DFT results

| formula | case | functional | remark | result |
|---|---|---|---|---|
| In-Ga-Zn oxide (amorphous, 2:1:3 metal atomic ratio) | Zn atom (bonded to 4 O; 3.73 Å from the defect) at interstitial H (charge -1; as a hydroxyl; nearest metals Zn at 2.2 Å, In at 2.4 Å, In at 2.6 Å, Zn at 2.7 Å and Zn at 2.8 Å) | LAK on r²SCAN geometries | such values missed their lab check; a learned potential made the glass; it may ionize in a larger cell; metals trap two of the electrons, and in HSE06 such forms are almost never as stable as charge +1 | ⁶⁷Zn C_Q -25.1 MHz |
| NH2/NH-terminated β-Si3N4(0001) (6.0 and 6.0 nm⁻², respectively) | etch step (*N)2(*NH)Si(NH2) + HF(g) + H2O(g) → (*N)2SiF(NH2)···*NH2 + H2O(g) (HF adding across the Si-N back bond (to *NH), with H2O as the proton's relay), 1.50 nm² cell | HSE06-D3(BJ)//r²SCAN+rVV10 | not checked against measurements; a better way to the gas may need less | desorption energy of the volatile product 0.68 eV |